Relaxed structures from a DFT study of the N-terminated rock-salt TaN(111) / hcp Ru(0001) junction

They can include metastable forms and reference structures, such as a clean host or a free molecule. Learned potentials proposed many of the starting structures, and made any amorphous part.

The stack (12 N, 20 Ru and 12 Ta atoms), relaxed in r2SCAN under constraints:
44
Lattice="5.3967 0 0 -2.6984 4.6737 0 0 0 33" pbc="T T F"
Ta 1.799 0 6.5
Ta -0.899 1.558 6.5
Ta 1.799 3.116 6.5
N 3.598 0 7.765
N 0.899 1.558 7.765
N -1.799 3.116 7.765
Ta 0 0 9.03
Ta 2.698 1.558 9.03
Ta 0 3.116 9.03
N 1.8 3.114 10.134
N 4.496 1.557 10.334
N 1.8 0.018 10.358
Ta 0.958 1.717 11.6
Ta 3.451 3.121 11.585
Ta 0.995 4.551 11.593
N 0.026 0.108 12.803
N 2.766 1.488 12.788
N -0.098 3.11 12.805
Ta 1.791 0.01 14.053
Ta 4.491 1.567 14.256
N 3.549 0.064 15.166
N 0.872 1.51 15.156
N -1.745 3.138 15.156
Ta 1.791 3.128 15.828
Ru 0.467 0.796 18.221
Ru 3.184 0.753 18.217
Ru -0.908 3.095 18.221
Ru 1.818 3.103 18.262
Ru 4.515 0.009 20.314
Ru 0.449 2.322 20.316
Ru 3.178 2.317 20.318
Ru -0.882 4.665 20.278
Ru 1.814 3.106 22.442
Ru 0.471 0.763 22.453
Ru 3.156 0.763 22.454
Ru -0.886 3.114 22.454
Ru 0.464 2.329 24.586
Ru 3.163 2.329 24.586
Ru -0.885 4.666 24.586
Ru 1.814 4.666 24.586
Ru 0.465 0.771 26.72
Ru 3.163 0.771 26.72
Ru -0.884 3.108 26.72
Ru 1.814 3.108 26.72

The stack (12 N, 20 Ru and 12 Ta atoms), relaxed in r2SCAN under constraints:
44
Lattice="5.3967 0 0 -2.6984 4.6737 0 0 0 33" pbc="T T F"
Ta 1.799 0 6.5
Ta -0.899 1.558 6.5
Ta 1.799 3.116 6.5
N 3.598 0 7.765
N 0.899 1.558 7.765
N -1.799 3.116 7.765
Ta 0 0 9.03
Ta 2.698 1.558 9.03
Ta 0 3.116 9.03
N -0.897 1.553 10.244
N 1.795 3.121 10.25
N -0.902 4.672 10.248
Ta 3.832 0.007 11.666
Ta 0.784 1.76 11.659
Ta 3.49 2.916 11.653
N 0.124 0 12.718
N 2.637 1.455 12.716
N -0.058 3.225 12.717
Ta 1.8 0.001 14.033
N 3.563 0.008 15.158
N 0.913 1.524 15.16
N -1.774 3.145 15.156
Ta 1.801 3.116 15.929
Ta -0.899 1.559 15.961
Ru 1.8 0 18.334
Ru 3.116 2.339 18.301
Ru 0.471 2.366 18.302
Ru 1.815 4.644 18.3
Ru -0.897 1.559 20.435
Ru 1.807 1.551 20.411
Ru -2.243 3.905 20.412
Ru 0.443 3.895 20.41
Ru 0.455 2.336 22.539
Ru 3.147 2.341 22.539
Ru 1.797 4.67 22.539
Ru -0.899 4.673 22.552
Ru -0.898 1.561 24.684
Ru 1.801 1.561 24.684
Ru -2.247 3.898 24.684
Ru 0.452 3.898 24.684
Ru 1.801 0.003 26.818
Ru 4.499 0.003 26.818
Ru 0.452 2.34 26.818
Ru 3.15 2.34 26.818

The stack (12 N, 20 Ru and 12 Ta atoms), relaxed in r2SCAN under constraints:
44
Lattice="5.3967 0 0 -2.6984 4.6737 0 0 0 33" pbc="T T F"
Ta 1.799 0 6.5
Ta -0.899 1.558 6.5
Ta 1.799 3.116 6.5
N 3.598 0 7.765
N 0.899 1.558 7.765
N -1.799 3.116 7.765
Ta 0 0 9.03
Ta 2.698 1.558 9.03
Ta 0 3.116 9.03
N 4.344 1.558 10.284
N 1.876 3.249 10.284
N -0.824 4.541 10.284
Ta 0.899 1.559 11.286
Ta 3.597 0 11.851
Ta 3.596 3.116 11.852
N 0.009 0.017 12.553
N 2.679 1.558 12.555
N 0.008 3.1 12.557
N 3.634 0.007 15.458
N 0.924 1.486 15.474
N 3.561 3.096 15.458
Ta -0.868 1.583 16.281
Ta 1.748 3.083 16.281
Ta -0.857 4.596 16.286
Ru 0.002 3.083 18.536
Ru 4.033 0.705 18.649
Ru 1.319 0.776 18.655
Ru 2.744 3.089 18.651
Ru 1.353 2.321 20.771
Ru 4.064 2.292 20.769
Ru -0.017 4.633 20.77
Ru 2.699 4.64 20.763
Ru 4.043 0.74 22.883
Ru 1.346 0.751 22.884
Ru -0.001 3.082 22.875
Ru 2.706 3.08 22.884
Ru 1.35 2.305 25.02
Ru 4.049 2.305 25.02
Ru 0.001 4.642 25.02
Ru 2.7 4.642 25.02
Ru 1.35 0.747 27.154
Ru 4.048 0.747 27.154
Ru 0.001 3.084 27.154
Ru 2.699 3.084 27.154

The stack (12 N, 20 Ru and 12 Ta atoms), relaxed in r2SCAN under constraints:
44
Lattice="5.3967 0 0 -2.6984 4.6737 0 0 0 33" pbc="T T F"
Ta 1.799 0 6.5
Ta -0.899 1.558 6.5
Ta 1.799 3.116 6.5
N 3.598 0 7.765
N 0.899 1.558 7.765
N -1.799 3.116 7.765
Ta 0 0 9.03
Ta 2.698 1.558 9.03
Ta 0 3.116 9.03
N 4.494 1.56 10.122
N 1.82 0.008 10.348
N 1.792 3.11 10.34
Ta 3.708 0.143 11.595
Ta 0.735 1.558 11.586
Ta -1.716 2.99 11.573
N 2.586 1.552 12.773
N 0.082 3.209 12.782
N -2.637 4.58 12.806
Ta -0.886 4.621 14.141
Ta 1.844 3.083 14.195
N -1.769 3.086 15.122
N 0.872 4.611 15.136
N 0.991 1.554 15.161
Ta -0.839 1.465 15.908
Ru 2.491 0.231 18.21
Ru 5.165 0.203 18.21
Ru 1.14 2.577 18.193
Ru 3.783 2.601 18.181
Ru -0.23 1.8 20.259
Ru 2.468 1.783 20.279
Ru -1.578 4.14 20.339
Ru 1.112 4.133 20.273
Ru 2.471 0.237 22.442
Ru 5.157 0.239 22.427
Ru 1.117 2.571 22.425
Ru 3.814 2.563 22.421
Ru -0.233 1.796 24.563
Ru 2.466 1.796 24.563
Ru -1.582 4.133 24.563
Ru 1.117 4.133 24.563
Ru 2.466 0.238 26.697
Ru 5.164 0.238 26.697
Ru 1.117 2.575 26.697
Ru 3.815 2.575 26.697

The stack (12 N, 20 Ru and 12 Ta atoms), relaxed in r2SCAN under constraints:
44
Lattice="5.3967 0 0 -2.6984 4.6737 0 0 0 33" pbc="T T F"
Ta 1.799 0 6.5
Ta -0.899 1.558 6.5
Ta 1.799 3.116 6.5
N 3.598 0 7.765
N 0.899 1.558 7.765
N -1.799 3.116 7.765
Ta 0 0 9.03
Ta 2.698 1.558 9.03
Ta 0 3.116 9.03
N 1.735 0.048 10.268
N 4.414 1.5 10.272
N 1.994 3.125 10.309
Ta 0.837 1.692 11.431
Ta 0.833 4.534 11.472
Ta -1.594 3.116 11.62
N 0.049 0.013 12.753
N 2.738 1.53 12.753
N 0.141 3.096 12.946
Ta -0.8 1.536 14.219
Ta 1.876 3.088 14.243
Ta -0.819 4.672 14.216
N 2.823 1.547 15.321
N -2.623 4.631 15.324
N 0.056 3.124 15.377
Ru 3.585 1.604 17.206
Ru -0.379 3.859 17.211
Ru 2.358 3.972 17.201
Ru 0.954 1.592 17.298
Ru -0.403 0.814 19.31
Ru 2.304 0.811 19.318
Ru -1.746 3.15 19.295
Ru 0.957 3.156 19.314
Ru 0.952 1.591 21.453
Ru 3.653 1.596 21.458
Ru -0.397 3.93 21.455
Ru 2.303 3.931 21.456
Ru -0.396 0.817 23.586
Ru 2.302 0.817 23.586
Ru -1.745 3.154 23.586
Ru 0.953 3.154 23.586
Ru 0.953 1.596 25.72
Ru 3.652 1.596 25.72
Ru -0.396 3.933 25.72
Ru 2.302 3.933 25.72

The stack (12 N, 20 Ru and 12 Ta atoms), relaxed in r2SCAN under constraints:
44
Lattice="5.3967 0 0 -2.6984 4.6737 0 0 0 33" pbc="T T F"
Ta 1.799 0 6.5
Ta -0.899 1.558 6.5
Ta 1.799 3.116 6.5
N 3.598 0 7.765
N 0.899 1.558 7.765
N -1.799 3.116 7.765
Ta 0 0 9.03
Ta 2.698 1.558 9.03
Ta 0 3.116 9.03
N 1.645 0 10.286
N -0.822 1.692 10.285
N 1.874 2.983 10.284
Ta 3.597 0.002 11.286
Ta 0.897 1.56 11.853
Ta 3.595 3.116 11.852
N 5.376 0.001 12.559
N 2.706 1.541 12.554
N 0.008 3.135 12.555
N 3.525 0.011 15.482
N 0.903 1.595 15.462
N 3.589 3.077 15.46
Ta 4.505 1.515 16.287
Ta 1.798 3.171 16.285
Ta -0.988 4.671 16.288
Ru 2.652 4.671 18.541
Ru 2.691 0.003 18.664
Ru 1.283 2.296 18.653
Ru 3.962 2.368 18.651
Ru -0.067 1.549 20.772
Ru 2.648 1.555 20.766
Ru -1.396 3.908 20.775
Ru 1.316 3.88 20.773
Ru 1.295 2.329 22.887
Ru 3.994 2.34 22.887
Ru -0.043 4.669 22.888
Ru 2.648 4.671 22.878
Ru -0.049 1.557 25.024
Ru 2.65 1.557 25.024
Ru -1.398 3.894 25.024
Ru 1.301 3.894 25.024
Ru 1.301 2.336 27.158
Ru 3.999 2.336 27.158
Ru -0.048 4.672 27.158
Ru 2.65 4.672 27.158

One of the parted halves (12 N and 12 Ta atoms), relaxed in r2SCAN with the first 9 atoms held:
24
Lattice="5.3967 0 0 -2.6984 4.6737 0 0 0 33" pbc="T T F"
Ta 1.799 0 6.5
Ta -0.899 1.558 6.5
Ta 1.799 3.116 6.5
N 3.598 0 7.765
N 0.899 1.558 7.765
N -1.799 3.116 7.765
Ta 0 0 9.03
Ta 2.698 1.558 9.03
Ta 0 3.116 9.03
N 4.488 1.559 10.163
N 1.809 3.119 10.34
N 1.814 0.004 10.361
Ta 3.694 0.112 11.621
Ta 0.77 1.571 11.599
Ta -1.716 3.008 11.618
N 2.63 1.593 12.798
N 0.084 3.16 12.815
N 2.723 4.604 12.816
Ta 1.813 0.001 13.983
Ta 1.811 3.121 14.229
N 0.943 1.559 15.175
N -1.794 3.141 15.169
N 0.9 4.658 15.172
Ta -0.882 1.562 15.753

One of the parted halves (12 N and 12 Ta atoms), relaxed in r2SCAN with the first 9 atoms held:
24
Lattice="5.3967 0 0 -2.6984 4.6737 0 0 0 33" pbc="T T F"
Ta 1.799 0 6.5
Ta -0.899 1.558 6.5
Ta 1.799 3.116 6.5
N 3.598 0 7.765
N 0.899 1.558 7.765
N -1.799 3.116 7.765
Ta 0 0 9.03
Ta 2.698 1.558 9.03
Ta 0 3.116 9.03
N 1.781 3.094 10.178
N 4.402 1.624 10.312
N -0.779 4.623 10.314
Ta 0.899 1.54 11.447
Ta 3.459 3.211 11.599
Ta 1.061 4.597 11.617
N 2.749 1.497 12.793
N -0.074 3.12 12.789
N 0.144 0.222 12.923
Ta 1.869 3.244 13.951
Ta 1.836 0.126 14.338
Ta -0.809 1.657 14.332
N 3.653 0.072 15.066
N 0.962 1.663 15.137
N -1.759 3.195 15.07

One of the parted halves (20 Ru atoms), relaxed in r2SCAN with the first 8 atoms held:
20
Lattice="5.3967 0 0 -2.6984 4.6737 0 0 0 33" pbc="T T F"
Ru -0.898 1.561 24.684
Ru 1.801 1.561 24.684
Ru -2.247 3.898 24.684
Ru 0.452 3.898 24.684
Ru 1.801 0.003 26.818
Ru 4.499 0.003 26.818
Ru 0.452 2.34 26.818
Ru 3.15 2.34 26.818
Ru 1.801 0 18.344
Ru 4.501 0.001 18.345
Ru 0.452 2.339 18.343
Ru 3.152 2.339 18.345
Ru -0.897 1.561 20.399
Ru 1.802 1.561 20.4
Ru -2.246 3.898 20.397
Ru 0.453 3.898 20.399
Ru 0.452 2.335 22.549
Ru 3.151 2.335 22.549
Ru -0.897 4.671 22.55
Ru 1.802 4.672 22.549

The stack (12 N, 20 Ru and 12 Ta atoms), relaxed in r2SCAN under constraints:
44
Lattice="5.3967 0 0 -2.6984 4.6737 0 0 0 33" pbc="T T F"
Ta 1.799 0 6.5
Ta -0.899 1.558 6.5
Ta 1.799 3.116 6.5
N 3.598 0 7.765
N 0.899 1.558 7.765
N -1.799 3.116 7.765
Ta 0 0 9.03
Ta 2.698 1.558 9.03
Ta 0 3.116 9.03
N 1.799 0 10.296
N -0.899 1.558 10.296
N 1.799 3.116 10.296
Ta 3.598 0 11.561
Ta 0.899 1.558 11.561
Ta -1.799 3.116 11.561
N 0 0 12.826
N 2.698 1.558 12.826
N 0 3.116 12.826
Ta 1.854 0.04 14.15
Ta 4.511 1.5 14.135
Ta 1.736 3.146 14.146
N -1.799 3.117 15.018
N 0.9 1.561 15.24
N 3.604 0.008 15.343
Ru -0.454 0.807 16.99
Ru 2.236 0.776 16.994
Ru -1.798 3.127 17.048
Ru 0.918 3.122 16.99
Ru 0.901 0.026 19.082
Ru 3.597 0.013 19.068
Ru -0.44 2.34 19.081
Ru 2.234 2.346 19.081
Ru -0.451 0.788 21.227
Ru 2.249 0.79 21.227
Ru -1.8 3.128 21.232
Ru 0.897 3.129 21.227
Ru 0.899 0.015 23.359
Ru 3.598 0.015 23.359
Ru -0.45 2.351 23.359
Ru 2.248 2.351 23.359
Ru -0.45 0.793 25.493
Ru 2.248 0.793 25.493
Ru -1.799 3.13 25.493
Ru 0.899 3.13 25.493

The stack (12 N, 20 Ru and 12 Ta atoms), relaxed in r2SCAN under constraints:
44
Lattice="5.3967 0 0 -2.6984 4.6737 0 0 0 33" pbc="T T F"
Ta 1.799 0 6.5
Ta -0.899 1.558 6.5
Ta 1.799 3.116 6.5
N 3.598 0 7.765
N 0.899 1.558 7.765
N -1.799 3.116 7.765
Ta 0 0 9.03
Ta 2.698 1.558 9.03
Ta 0 3.116 9.03
N 1.799 0 10.296
N -0.899 1.558 10.296
N 1.799 3.116 10.296
Ta 3.598 0 11.561
Ta 0.899 1.558 11.561
Ta -1.799 3.116 11.561
N 0 0 12.826
N 2.698 1.558 12.826
N 0 3.116 12.826
Ta -0.903 1.572 14.109
Ta 1.787 3.096 14.15
Ta -0.88 4.671 14.139
N 3.615 0.015 15.145
N 3.585 3.116 15.149
N 0.894 1.535 15.159
Ru 4.016 0.661 17.099
Ru 1.296 0.809 17.088
Ru 2.79 3.101 17.088
Ru 0.007 3.076 17.193
Ru 1.366 2.31 19.195
Ru 4.051 2.286 19.194
Ru -0.01 4.642 19.195
Ru 2.703 4.638 19.17
Ru 1.352 0.742 21.337
Ru 4.052 0.738 21.338
Ru 0.005 3.079 21.335
Ru 2.707 3.079 21.337
Ru 1.355 2.303 23.467
Ru 4.053 2.303 23.467
Ru 0.006 4.64 23.467
Ru 2.704 4.64 23.467
Ru 1.355 0.745 25.601
Ru 4.053 0.745 25.601
Ru 0.006 3.082 25.601
Ru 2.704 3.082 25.601

The stack (12 N, 20 Ru and 12 Ta atoms), relaxed in r2SCAN under constraints:
44
Lattice="5.3967 0 0 -2.6984 4.6737 0 0 0 33" pbc="T T F"
Ta 1.799 0 6.5
Ta -0.899 1.558 6.5
Ta 1.799 3.116 6.5
N 3.598 0 7.765
N 0.899 1.558 7.765
N -1.799 3.116 7.765
Ta 0 0 9.03
Ta 2.698 1.558 9.03
Ta 0 3.116 9.03
N 1.799 0 10.296
N -0.899 1.558 10.296
N 1.799 3.116 10.296
Ta 3.598 0 11.561
Ta 0.899 1.558 11.561
Ta -1.799 3.116 11.561
N 0 0 12.826
N 2.698 1.558 12.826
N 0 3.116 12.826
Ta 1.799 3.115 13.975
Ta -0.898 1.56 14.061
Ta 1.803 0.001 15.013
N 0.829 1.713 15.206
N 3.499 2.98 15.203
N 1.075 4.658 15.205
Ru 1.663 1.56 17.215
Ru -2.173 3.769 17.217
Ru 0.53 4.017 17.215
Ru -0.891 1.557 17.303
Ru 0.452 0.756 19.309
Ru 3.14 0.794 19.311
Ru -0.871 3.123 19.311
Ru 1.806 3.116 19.377
Ru -0.891 1.556 21.484
Ru 1.8 1.551 21.473
Ru -2.232 3.89 21.474
Ru 0.455 3.902 21.473
Ru 0.459 0.781 23.604
Ru 3.157 0.781 23.604
Ru -0.89 3.117 23.604
Ru 1.808 3.117 23.604
Ru -0.89 1.56 25.737
Ru 1.808 1.56 25.737
Ru -2.239 3.896 25.737
Ru 0.459 3.896 25.737

The stack (12 N, 20 Ru and 12 Ta atoms), relaxed in r2SCAN under constraints:
44
Lattice="5.3967 0 0 -2.6984 4.6737 0 0 0 33" pbc="T T F"
Ta 1.799 0 6.5
Ta -0.899 1.558 6.5
Ta 1.799 3.116 6.5
N 3.598 0 7.765
N 0.899 1.558 7.765
N -1.799 3.116 7.765
Ta 0 0 9.03
Ta 2.698 1.558 9.03
Ta 0 3.116 9.03
N 1.799 0 10.296
N -0.899 1.558 10.296
N 1.799 3.116 10.296
Ta 3.598 0 11.561
Ta 0.899 1.558 11.561
Ta -1.799 3.116 11.561
N 0 0 12.826
N 2.698 1.558 12.826
N 0 3.116 12.826
Ta -0.899 4.672 13.975
Ta 1.801 3.117 14.061
Ta -0.895 1.558 15.015
N 1.075 1.542 15.205
N -1.868 3.271 15.206
N 0.8 4.536 15.204
Ru 3.22 0.652 17.216
Ru 0.526 0.901 17.215
Ru -1.04 3.118 17.216
Ru 1.803 3.115 17.304
Ru 4.522 0.006 19.311
Ru 3.147 2.313 19.31
Ru 0.437 2.351 19.312
Ru 1.803 0 19.377
Ru 0.451 0.785 21.474
Ru 3.16 0.774 21.474
Ru -0.903 3.108 21.474
Ru 1.803 3.114 21.485
Ru 1.804 0.001 23.605
Ru 4.502 0.001 23.605
Ru 0.455 2.338 23.605
Ru 3.153 2.338 23.605
Ru 0.455 0.78 25.738
Ru 3.153 0.78 25.738
Ru -0.895 3.117 25.738
Ru 1.804 3.117 25.738
